Al₇BN₈ (Cm), H-on-N substitution (H_N), ordered alloy, 2a site coordinated by 1 B and 3 Al at an average distance of 1.83 Å; HSE06 hybrid DFT; shortest H–Al bond length, q = +2: 1.92 Å; magnitude of the H displacement from its lattice site for defect charge +2: 0.50 Å; shortest H–B bond length, q = 0: 1.20 Å; magnitude of the H displacement from its lattice site for defect charge 0: 0.73 Å; shortest H–B bond length, q = -1: 1.21 Å; magnitude of the H displacement from its lattice site for defect charge -1: 0.74 Å
ordered Sc₀.₁₂₅Al₀.₈₇₅N (Cm), H-on-N substitution (H_N), ordered alloy, 4b site with 3 Al and 1 Sc nearest neighbors at an average distance of 1.91 Å; HSE06 hybrid DFT; shortest H–Al bond length, q = -1: 1.73 Å; magnitude of the H displacement from its lattice site for defect charge -1: 1.31 Å; shortest H–Al bond length, q = -2: 1.76 Å; magnitude of the H displacement from its lattice site for defect charge -2: 1.31 Å
zinc-blende AlP (F-43m), H on P's site; r2SCAN meta-GGA; shortest H–Al bond length, q = 0: 1.68 Å; magnitude of the H displacement from its lattice site for defect charge 0: 1.37 Å; shortest H–Al bond length, q = -1: 1.78 Å; magnitude of the H displacement from its lattice site for defect charge -1: 1.31 Å